formula  symmetry  case  method  remark  defect formation enthalpy ΔHf [eV]
CdHg₂STe₂  C2, #5  neutral Cd monovacancy, 24-atom supercell, elemental reference states  MACE-MPA-0+D3(BJ) (machine-learned potential)  -  1.66
LiBa₃Ru₂O₉  P3̄m1, #164  neutral O monovacancy (next to 2 Ru), 30-atom supercell, elemental reference states  GGA-PBEsol  -  3.13
TaW5Mo2  Pbam  neutral Ta vacancy, 32-atom cell, from the pure elements  r2SCAN+D3(BJ)-ATM  doubtful  4.87
Ga₂TaSbO₈  Cmmm, #65  neutral O monovacancy (next to 2 Ga and 1 Ta), 24-atom supercell, elemental reference states  DFT-LDA  doubtful: it includes the strain energy of another functional's geometry  5.13
Ta₄Cu₃  P6/mmm, #191  neutral Cu monovacancy, Cu-rich environment, 28 atoms per supercell  r²SCAN  -  2.28
MgLa₃In₁₂  P4/mmm, #123  neutral In monovacancy (site 4 of 5), 32-atom supercell, elemental reference states  r²SCAN  -  1.40
V₉S₈  P1, #1  neutral vanadium monovacancy (site 9 of 9), V-rich environment, 34 atoms per supercell  TM  doubtful: it includes the strain energy of another functional's geometry  2.24
Ta₂W₂Se₇Te  Pm, #6  neutral Se interstitial, 24-atom supercell, elemental reference states  r2SCAN+rVV10  -  2.26
CsLiMgS₂  I4̄m2, #119  neutral Cs monovacancy, 25-atom supercell, elemental reference states  GGA-PBEsol  -  3.82
RbMgIrCl₆  P312, #149  neutral F interstitial defect, 27-atom supercell, elemental reference states  SevenNet-0+D3(BJ) (machine-learned potential)  -  -1.54
Mn₃Se₄Te₂  P3m1, #156  neutral Mn monovacancy (site 2 of 3), 36-atom supercell, elemental reference states  r2SCAN+rVV10  doubtful: it includes the strain energy of another functional's geometry  4.17
Ag3NbSe2Te2  Cmm2  neutral Ag-on-Nb antisite, 32-atom cell, from the pure elements  GGA-PBEsol  doubtful  4.32
Hf2Ti3Rh  R-3m  neutral Rh vacancy, 24-atom cell, from the pure elements  GGA-PBEsol  -  3.64
Ca₂RhPd₃Ge₄  P4̄m2, #115  neutral Rh interstitial, 40-atom supercell, elemental reference states  GGA-PBEsol  -  1.21
Mo₅Ag₂  I4/mmm, #139  neutral Mo-on-Ag antisite defect, Ag-rich environment, 35 atoms per supercell  r²SCAN  -  -1.18
Cr2FeGaN  P4/mmm  neutral Fe-on-Ga antisite, 30-atom cell, from the pure elements  SevenNet-0 (machine-learned potential)  -  -0.08